Computed values

| Crystal | Space group | Case | Theory | Remark | Formation energy per atom [eV/atom] | lab value |
|---|---|---|---|---|---|---|
| MnFe4Al3 | P4/mmm, #123 | - | PBEsol | - | -0.27 | - |
| Ni3GaC | Pm-3m | - | SOGGA | - | -0.15 | - |
| CaCuBi | P6_3mc, #186 | - | PBEsol | - | -0.50 | - |
| LaPd | Pnma, #62 | - | BEEF-vdW | - | -0.83 | LaPd (Cmcm): formation enthalpy = -150 kJ/mol (298 K, high temperature calorimetry) |
| CoRh2Se2S2 | Imma, #74 | - | r²SCAN+rVV10 | doubtful: it includes the strain energy of another functional's geometry | -0.49 | - |
| HgCd3Se3Te | P3m1 | - | PBEsol | - | -0.44 | - |
| BaCa5O6 | C2/m, #12 | - | optB88-vdW | doubtful: it includes the strain energy of another functional's geometry | -3.29 | - |
| Hf3FeCo2 | P-3m1, #164 | - | PET-OMat-S (machine-learned potential) | - | -0.38 | - |
| NaAg3VTe4 | P-43m | - | PBEsol | - | -0.20 | - |
| TiLiAu | I4mm, #107 | - | RPA@PBEsol | not the ground state; doubtful: it includes the strain energy of another functional's geometry | -0.19 | - |
| BaSrCrNbO6 | F-43m, #216 | FM ordering | r2SCAN | - | -3.10 | - |
| CdSnBi2 | P4/mmm, #123 | - | LDA | doubtful: it includes the strain energy of another functional's geometry | 0.11 | - |
| CrPt5P | P4/mmm | - | LDA | - | -0.30 | - |
| Mn3Pt | Pm-3n, #223 | - | PBEsol | not the ground state | 0.03 | - |
| InSeBr | P63mc | - | PET-OMAD-S+D3(BJ) (machine-learned potential) | - | -0.75 | - |
| Pd6AlSb | Amm2, #38 | - | LDA | doubtful: it includes the strain energy of another functional's geometry | -0.53 | - |